First-principles data

According to PET-OMAD-S (machine-learned potential), Cd substituting for Al (next to 4 Ag and 8 Al) in Ag3Al4 (I4/mmm) (1 in 20) has a substitutional energy of 0.34 eV.

According to PBE, Pt substituting for Ni in RuNi (R-3m) (1 in 16) has a substitutional energy of -0.23 eV.

According to PET-MAD-S 1.6 (machine-learned potential), arsenic incorporated on the germanium sublattice in SiGe (#156) (1 out of 18) has a substitutional energy of 0.19 eV.

At the PET-OMat-S (machine-learned potential) level, Si substituting for Al (4-fold site) in ScAl3C3 (P63/mmc) (1 in 18) shows a substitutional energy of 0.41 eV.